DFT results

When the O atom (of those within 4 Å) whose 1s level changes most at an O vacancy (charge 0) in a-InGaZnO (In:Ga:Zn = 2:1:3) is calculated with r²SCAN ΔSCF (remark: not checked against measurements; a learned potential made the glass; some sites may ionize in a larger cell; some sites include a lasting rearrangement of the glass), the O 1s ⟨ΔEb⟩ over the 5 sites with bonds to 1 In, 1 Ga and 2 Zn (zero at the mean O binding energy of the film without defects) is 0.32 eV.
We ran HSE06 ΔSCF on an added O atom (bonded to 1 N at 1.49 Å and 1 Ga at 1.79 Å with an angle of 95°; 0.2 Å into the amorphous SiO2 from the interface at the Ga face (0001) of GaN) at a Ga dangling bond (backed by three N) with added O (charge +1; 0.3 Å into the GaN from the interface at the Ga face (0001) of GaN) in a stack of SiO2 on polar-face GaN (remark: atoms' shifts narrowly missed their lab check; one small model of the interface) and found that its O 1s core-electron binding energy shift (ΔCEBE), zeroed at the interior average of the amorphous SiO2 film without the defect is 0.43 eV.
We ran HSE06 ΔSCF on r²SCAN geometries on an O atom (neighbours In at 2.06 Å (which has 5 O), In at 2.08 Å (5 O), In at 2.17 Å (4 O); 2.54 Å from the defect) at interstitial H (charge -1; as H on metal; nearest metals In at 1.9 Å, Zn at 2.0 Å, In at 2.2 Å, In at 3.0 Å and In at 3.4 Å) in a-In-Zn-O (cation ratio In:Zn = 1:1) (remark: not checked against measurements; a learned potential made the glass; usually not the lowest form at this charge; includes a lasting rearrangement of the glass; without the cell's charged background, about 0.2 eV higher per unit of positive charge) and found that its O 1s XPS binding energy shift vs. the mean over O atoms in the defect-free film is -0.33 eV.
We ran HSE06 ΔSCF on an O atom (bonded to 3 Al at 1.79 to 1.85 Å; 2.3 Å from the defect's centre; 2.7 Å into the amorphous Al2O3 from the interface) at an O vacancy (charge +2; 2.8 Å into the amorphous Al2O3 from the interface) in a stack of Al2O3-covered Si(001) (remark: atoms' shifts narrowly missed their lab check; one small model of the interface; includes a wider rearrangement of the stack) and found that its O 1s core-electron binding energy shift (ΔCEBE), zeroed at the interior average of the amorphous Al2O3 film without the defect is 1.31 eV.
We ran r²SCAN ΔSCF on r²SCAN+rVV10 geometries on an O atom (bonded to Ru, and to Hf of the surface) of intact adsorbed RuO4 on monoclinic HfO2 with a fluorinated (001) face carrying bridging fluorine at an areal density of 7.6 nm⁻² (adsorption density 0.95 nm⁻²) (remark: not checked against measurements; one of several forms of this termination; the surface is metastable, as it has a lower form; less sure, as electrons probably drifted into a level that the hole pulls down) and found that its O 1s binding energy minus that of O bonded to Ru in gaseous RuO4 is -1.02 eV and its electronic relaxation part of the oxygen 1s XPS shift, referenced to O attached to Ru in RuO4 vapour is -1.66 eV.
When a surface O atom (bonded to H and 2 La, and to Ta of the adsorbate; donating an H bond to O; 0.1 Å below the adsorbate-free surface's top heavy atom) beside the adsorbed product of the step O-H* + O-Ta(NMe2)4* → (O)2Ta(NMe2)3* + HNMe2 (earlier: Ta(NMe2)5 binds at O-H and loses NMe2 as HNMe2) on hydroxylated hexagonal La2O3(0001) with a surface OH concentration of 10.0 × 10¹⁴ cm⁻² (adsorption density 0.83 nm⁻²) is calculated with PBEsol ΔSCF on r²SCAN+rVV10 geometries (remark: its lab check passed, but had no case like this; one of several forms of this termination; the surface is metastable, as it has a lower form; the substrate's O line converged slowly; the product may have lower forms; a little less sure, as it converged slowly), the O 1s core-level shift with respect to the substrate line is 2.36 eV.
When an O atom (of a hydroxyl; neighbours Ga at 1.85 Å (which has 4 O), In at 2.15 Å (6 O); H at 0.974 Å; 0.97 Å from the defect) at interstitial H (charge +1; as a hydroxyl; nearest metals Ga at 2.4 Å, In at 2.6 Å, In at 2.7 Å, In at 3.0 Å and Ga at 3.1 Å) in a-In-Ga-O (cation ratio In:Ga = 1:2) is calculated with LAK ΔSCF on r²SCAN geometries (remark: a learned potential made the glass; without the cell's charged background, about 0.2 eV higher per unit of positive charge), the O 1s XPS binding energy shift vs. the mean over O atoms in the defect-free film is 1.93 eV.
We ran r²SCAN ΔSCF on an O atom (of a hydroxyl; neighbours Ga at 1.94 Å (which has 5 O), In at 2.32 Å (6 O), In at 2.59 Å (5 O); H at 0.970 Å; 0.97 Å from the defect) at interstitial H (charge -1; as a hydroxyl; nearest metals Ga at 2.3 Å, Ga at 2.6 Å, In at 2.6 Å, In at 2.9 Å and Ga at 3.1 Å) in a-In-Ga-O (cation ratio In:Ga = 1:1) (remark: a learned potential made the glass; metals trap two of the electrons, and in HSE06 such forms are almost never as stable as charge +1; includes a lasting rearrangement of the glass; without the cell's charged background, about 0.2 eV higher per unit of positive charge) and found that its O 1s XPS binding energy shift vs. the mean over O atoms in the defect-free film is 1.79 eV.
We ran PBEsol ΔSCF on HSE06 geometries on an O atom (bonded to 3 Hf at 2.02 to 2.09 Å; 2.5 Å from the defect's centre; 3.3 Å into the monoclinic HfO2 from the interface) at an O vacancy (charge -2; 2.5 Å into the monoclinic HfO2 from the interface) in a stack of interface model of monoclinic HfO2(001) on a-SiO2 (remark: atoms' shifts narrowly missed their lab check; one small model of the interface) and found that its O 1s XPS peak shift on the binding-energy scale, measured from the mean position inside the defect-free monoclinic-phase HfO2 is -0.80 eV, its O 1s initial-state BE shift relative to the average for atoms inside pristine monoclinic HfO2 is -0.75 eV and its final-state contribution to the O 1s core-level shift relative to the average line inside defect-free monoclinic HfO2 is -0.05 eV.
When an O atom (bonded to H and C; donating an H bond to O) of intact adsorbed tBuCOOH on hydroxylated monoclinic ZrO2(-111), with 4.5 bridging OH per nm² (coverage 0.75 per nm²) is calculated with PBEsol ΔSCF on r²SCAN+rVV10 geometries (remark: not checked against measurements; at best metastable, as a reacted form is lower), the core-level O 1s binding-energy shift (relative to O bonded to H and C in gaseous tBuCOOH) is -1.73 eV.
We ran PBEsol ΔSCF on r²SCAN+rVV10 geometries on an O atom (bonded to C, and to Al of the surface; O-C 1.17 Å, O-surface Al 2.05 Å; one of 2 alike) of intact adsorbed dicobalt hexacarbonyl tert-butylacetylene on Al2O3(0001) (α phase, clean surface) (adsorption density 0.73 nm⁻²) (remark: not checked against measurements; a bond of the surface opens; less sure, as electrons probably drifted into a level that the hole pulls down) and found that its core-level O 1s binding-energy shift (relative to O bonded to C in gaseous CCTBA) is 0.18 eV.
We ran HSE06 ΔSCF on an O atom (bonded to 3 Zr at 2.06 to 2.15 Å; 2.4 Å from the defect's centre; 1.2 Å into the amorphous ZrO2 from the interface) at an O vacancy (charge 0; 0.9 Å into the amorphous Al2O3 from the interface) in a stack of amorphous Al2O3 with an amorphous ZrO2 overlayer (remark: atoms' shifts narrowly missed their lab check; one small model of the interface; includes a wider rearrangement of the stack) and found that its O 1s core-electron binding energy shift (ΔCEBE), zeroed at the interior average of the amorphous ZrO2 film without the defect is -0.01 eV.